{"compound": "monoclinic ordered Sn0.25Ge0.75(100) surface", "space_group": "C2", "system": "H-terminated 10.4 Å slab", "method": "PBEsol", "electron affinity χ [eV]": 3.84}
{"compound": "rhombohedral CaPS3", "space_group": "R-3", "system": "atomically thin sheet, 1 ML", "method": "r2SCAN+D4", "electron affinity χ [eV]": 3.89}
{"compound": "rhombohedral FrICl2(10-10) surface", "space_group": "R-3m", "system": "10.9 Å thin film", "method": "HSE06", "electron affinity χ [eV]": 3.15}
{"compound": "monoclinic CdMg5S6(010) surface", "space_group": "C2/m", "system": "16.6 Å thin film", "method": "HSE06", "electron affinity χ [eV]": 3.12}
{"compound": "monoclinic Ge6TeSe5(010) surface", "space_group": "Cm", "system": "17.8 Å thin film", "method": "r2SCAN", "electron affinity χ [eV]": 4.20}
{"compound": "ZrTeS4", "space_group": "P2/m", "system": "sheet, 1 layer", "method": "HSE06+D3", "electron affinity χ [eV]": 4.51}
{"compound": "monoclinic Ba4GeBr4(010) surface", "space_group": "C2/m", "system": "9.5 Å thin film", "method": "rev-vdW-DF2", "electron affinity χ [eV]": 2.41}
{"compound": "orthorhombic Sn2CaTe3(010) surface", "space_group": "Immm", "system": "9.4 Å thin film", "method": "PBEsol", "electron affinity χ [eV]": 3.60}
{"compound": "LiCaAs", "system": "(001) film, about 8 Å thick, with Sr for the outermost Ca", "method": "PBEsol", "electron affinity χ [eV]": 1.73}
{"compound": "tetragonal ZnBaSe2(101) surface", "space_group": "P42/m", "system": "4.3 Å thin film", "method": "EV93", "electron affinity χ [eV]": 2.69}
{"compound": "BaSeS", "space_group": "Cmcm", "system": "sheet, 2 layers", "method": "HSE06+D3", "electron affinity χ [eV]": 3.06}
{"compound": "Cr2TeO6", "system": "film, in (001) orientation,, thickness ~9 Å, S replacing the outermost O atoms", "method": "PBEsol", "electron affinity χ [eV]": 5.34}
{"compound": "BaIrSbO6", "space_group": "P312", "system": "(11-20) surface, 10.6 Å film", "method": "HISS", "electron affinity χ [eV]": 4.56}
{"compound": "orthorhombic Zn4CdSeTe4(100) surface", "space_group": "Imm2", "system": "4.3 Å thin film", "method": "r2SCAN+D3(BJ)", "electron affinity χ [eV]": 2.95}
{"compound": "indium(II) sulfide", "system": "In-site Sn (Sn_In) in a sheet, 1 in every 18 substituted", "method": "HSE12s", "electron affinity χ [eV]": 4.52}
{"compound": "orthorhombic HfBaSe3(110) surface", "space_group": "Cmcm", "system": "10.0 Å thin film", "method": "HSE06", "electron affinity χ [eV]": 3.45}